{"formula": "Au2Ag7Ga2", "sg": "C2/m", "case": "(010) surface, 4.0 Å film", "xc": "HSE06", "remark": "doubtful: it includes the strain energy of another functional's geometry", "E_surf [J/m^2]": 0.96}
{"formula": "AgTlO₂(112̄0) surface", "sg": "R3̄m, no. 166", "case": "6.9 Å thick film", "xc": "r²SCAN+D4", "E_surf [J/m^2]": 0.73}
{"formula": "Mo₆Cr₇(101̄1) surface", "sg": "R3̄m, no. 166", "case": "8.2 Å thick film", "xc": "HISS", "remark": "doubtful: it includes the strain energy of another functional's geometry", "E_surf [J/m^2]": 3.26}
{"formula": "Pt₃Sn₂(110) surface", "sg": "Pnma, no. 62", "case": "8.9 Å thick film", "xc": "LDA", "remark": "doubtful: it includes the strain energy of another functional's geometry", "E_surf [J/m^2]": 1.58}
{"formula": "CdO", "sg": "I4/m", "case": "(110) surface, 12.8 Å film", "xc": "MACE-MPA-0 (machine-learned potential)", "E_surf [J/m^2]": 0.38, "expt.": "CdO (Fm-3m): mean surface energy 0.5 J/m² (rough surface enthalpy from heat of dissolution of powder, heat of solution calorimetry)"}
{"formula": "VNi₃(100) surface", "sg": "Pmmn, no. 59", "case": "8.1 Å thick film", "xc": "LDA", "remark": "doubtful: it includes the strain energy of another functional's geometry", "E_surf [J/m^2]": 2.70}
{"formula": "Mg₅In(100) surface", "sg": "Amm2, no. 38", "case": "4.8 Å thick film", "xc": "HSE03", "remark": "doubtful: it includes the strain energy of another functional's geometry", "E_surf [J/m^2]": 0.73}
{"formula": "Mg4La2PtAg", "sg": "Amm2", "case": "(110) surface, 3.9 Å film", "xc": "HSE06", "remark": "doubtful: it includes the strain energy of another functional's geometry", "E_surf [J/m^2]": 0.87}
{"formula": "TiMo3", "sg": "Immm", "case": "(010) surface, 4.4 Å film", "xc": "LDA", "remark": "doubtful: it includes the strain energy of another functional's geometry", "E_surf [J/m^2]": 3.08}
{"formula": "Ti₆Al₂C(111) surface", "sg": "Fm3̄m, no. 225", "case": "14.1 Å thick film", "xc": "SevenNet-0 (machine-learned potential)", "E_surf [J/m^2]": 1.61}
{"formula": "RhAg8", "sg": "I4/mmm", "case": "(001) surface, 6.1 Å film", "xc": "N12", "remark": "doubtful: it includes the strain energy of another functional's geometry", "E_surf [J/m^2]": 1.09}
{"formula": "Hf6Si2P", "sg": "P-62m", "case": "(10-10) surface, 18.6 Å film", "xc": "SOGGA", "remark": "doubtful: it includes the strain energy of another functional's geometry", "E_surf [J/m^2]": 2.52}
{"formula": "MgRh₄Se₈(001) surface", "sg": "F4̄3m, no. 216", "case": "10.4 Å thick film", "xc": "rMS-RPBEl", "remark": "doubtful: it includes the strain energy of another functional's geometry", "E_surf [J/m^2]": 0.26}
{"formula": "PdAgO2", "sg": "P2/m", "case": "(001) surface, 8.4 Å film", "xc": "r²SCAN", "E_surf [J/m^2]": 1.07}
{"formula": "IrAl₂(101̄0) surface", "sg": "P6̄2m, no. 189", "case": "12.3 Å thick film", "xc": "TM", "remark": "doubtful: it includes the strain energy of another functional's geometry", "E_surf [J/m^2]": 2.25}
{"formula": "HfMoSb4", "sg": "Cm", "case": "(010) surface, 7.2 Å film", "xc": "HSE06", "remark": "doubtful: it includes the strain energy of another functional's geometry", "E_surf [J/m^2]": 1.32}